We ran HSE06 on C18H36F6N4NiO6S4 [P-1] and found that its calculated band gap is 4.03 eV.